{"compound": "AlB2-type WB2", "method": "DFT (PBE)", "density of states within about 0.2 eV of the Fermi level [states/eV per atom]": 0.455, "mean Fermi velocity [10⁵ m/s]": 7.556}
{"compound": "Cd1 Gd1 Hg1", "space_group": "P6_3/mmc", "method": "MACE-MPA-0 (machine-learned potential)", "shear modulus (Hill average) [GPa]": 30.59, "Young's modulus (Hill average) [GPa]": 77.53, "elastic constant C11 [GPa]": 121.0, "elastic constant C12 [GPa]": 47.75, "elastic constant C13 [GPa]": 30.46, "elastic constant C33 [GPa]": 67.66}
{"compound": "Mg3S2Se", "space_group": "P3m1", "method": "DFT (r2SCAN)", "formation energy [eV/atom]": -1.6}
{"compound": "ordered Hf0.25Zr0.75S2", "space_group": "Cmmm", "method": "DFT (r2SCAN)", "remark": "doubtful: the cells may differ in a second way, such as a distortion that only some of them made, so their differences needn't come from the stated change", "lattice constant a [Å]": 8.531, "lattice constant c [Å]": 4.551}
{"compound": "CuAu-ordered In0.5Ga0.5Sb", "method": "PET-OMAD-S+D3(BJ) (machine-learned potential)", "bulk modulus [GPa]": 51}
{"compound": "PdNi3Si4", "space_group": "Pm", "system": "+3% biaxial strain in the (001) plane, other dimensions held", "method": "PET-OMat-S (machine-learned potential)", "energy relative to the unstrained cell [meV/atom]": 23.63, "mean in-plane stress, positive in tension [GPa]": 9.096}
{"compound": "orthorhombic perovskite NaZnF3", "system": "biaxially strained by +1.5% in the (001) plane", "method": "CHGNet 0.3.0 (machine-learned potential)", "energy relative to the unstrained cell [meV/atom]": 1.923, "mean in-plane stress, positive in tension [GPa]": 1.635}
{"compound": "Mo2SiGe3", "space_group": "Pm", "system": "+1% biaxial strain in the (001) plane", "method": "PET-OMat-S (machine-learned potential)", "energy relative to the unstrained cell [meV/atom]": 2.832, "mean in-plane stress, positive in tension [GPa]": 2.863}